formula	space group	method	energy of mixing from InAlO3 and ScAlO3 in the R32 structure [meV/atom]
ScInAl$_{2}$O$_{6}$	R3, rhombohedral	GGA-PBE	0.054